| Crystal | Space group | System | Method | Remark | Mean electron effective mass [electron masses] |
|---|---|---|---|---|---|
| C8H4N2S2 | P21/c | at 4 GPa | r2SCAN+rVV10 | doubtful | 3.53 |
| BaPbHgO2I2 | Cm | - | HLE17 | doubtful | 1.09 |